Simulation summary

formula; space group; system; theory; remark; ordinary RH at 295 K (low-field limit, directional average, negative if electron-like) [×10⁻¹⁰ m³/C]
NiTa2Se7; C2/m, No. 12; r2SCAN structure, axes b < a < c; r2SCAN+SOC + Boltzmann transport with a constant mean free path; "the same calculation in r2SCAN missed its lab check; without dispersion, so weakly bound layers or chains may lie too far apart; its Fermi surface is small, so slight doping could change this greatly; so anisotropic that a polycrystal's value can lie far from the mean"; 32.5